First-principles data

When gaseous VCl3(OSiMe3) (name: trichloro(trimethylsiloxo)vanadium) is calculated with G0W0@ωB97X-D3(BJ)//ωB97X-D3(BJ) (remark: not checked against measurements), the negative of the energy of occupied level 13 relative to vacuum, counted from the highest, degenerate levels grouped is 14.0 eV, the negative of the energy of occupied level 14 relative to vacuum, counted from the highest, degenerate levels grouped is 14.0 eV, the negative of the energy of occupied level 15 relative to vacuum, counted from the highest, degenerate levels grouped is 14.6 eV, the negative of the energy of occupied level 16 relative to vacuum, counted from the highest, degenerate levels grouped is 14.9 eV, the negative of the energy of occupied level 17 relative to vacuum, counted from the highest, degenerate levels grouped is 15.0 eV and the negative of the energy of occupied level 18 relative to vacuum, counted from the highest, degenerate levels grouped is 15.1 eV.

When the reaction Si-O + H2 → Si-H + H-O of one molecule with one Si-O bond in borosilicate glass with four B to 15 Si (modelled as Si30B8O72) (at one 1.62 Å bond picked for a low transition state, with the attacked Si bonded to 4 O, and the leaving O to 1 B and 1 Si at an angle of 136° to the bond) is calculated with transition-state theory on r²SCAN+rVV10 (remark: not checked against measurements; the glass is a bond-switching model; no tunnelling or back reaction), the log₁₀(k0/s⁻¹) at 25 °C, with the zero-point term absorbed into the prefactor k0 is 9.0, the log10 rate coefficient (s⁻¹, molecule already at the bond, 400 °C) is -9.0, the log10 of the number of reactions per bond per second at 400 °C when equilibrated with the gas at 1 bar is -11.1, the log₁₀(k0/s⁻¹) at 400 °C, with the zero-point term absorbed into the prefactor k0 is 9.0, the log10 rate coefficient (s⁻¹, molecule already at the bond, 900 °C) is -1.4 and the log10 of the number of reactions per bond per second at 900 °C when equilibrated with the gas at 1 bar is -3.6.

We ran HSE06 at r²SCAN's lattice on B on Mg's site next to Ga on Mg's site in MgO (space group Fm-3m) (charge +2, Cs symmetry) and found that its interatomic distance d_B–O from the defect B, averaged over 3 adjacent O atoms is 1.401 Å.

When oxygen vacancy with 2 incorporated hydrogen atoms near the interface of amorphous ZrO2 on amorphous Al2O3 (0.1 Å into the amorphous Al2O3 from interface 1) is calculated with HISS (remark: one site in one model; not checked against measurements), the passivation energy gain relative to 2 free H atoms (positive = bound), for the Fermi level at EC in a-ZrO2 is 5.50 eV.